Simulation summary

B3 BeS, at p = 3 GPa | DFT (PBEsol) | lattice thermal conductivity at 300 K, averaged over x, y and z 226.6 W m-1 K-1 | average lattice thermal conductivity of the isotopically pure crystal at 300 K 259.8 W m-1 K-1